KGaPH (space group P3m1), N incorporated on the P sublattice, 1 in every 9 substituted | hybrid DFT (HSE06) | length of lattice vector a 3.859 Å | c 6.070 Å | mean dopant-site bond length (CN = 3) 1.979 Å | volumetric strain based on volume per atom -3.077 %
Ce<sub>3</sub>AlC (cerium aluminum carbide) (space group R-3m), Pb incorporated on the Al sublattice, 1 in every 7 substituted | DFT (PBEsol) | length of lattice vector a 6.884 Å | c 8.428 Å | mean dopant-site bond length (CN = 12) 3.484 Å | volumetric strain based on volume per atom 0.661 %
Ni<sub>6</sub>In<sub>2</sub>N (nickel indium nitride) (space group Fm-3m) | DFT (r2SCAN) | length of lattice vector a 7.532 Å | calculated density 9.263 g/cc | mean nearest-neighbour distance 2.063 Å | shortest interatomic distance d<sub>min</sub> 1.892 Å
Pt-Pd-Zn compound Pt<sub>4</sub>Pd<sub>5</sub>Zn<sub>4</sub>, (110) thin film, approximately 14 Å thick, indexed in the unit cell of the ordered structure | DFT (PBEsol) | length of lattice vector a 3.968 Å | b 13.65 Å | mean nearest-neighbour distance 2.596 Å | distance between the outermost atomic planes 12.78 Å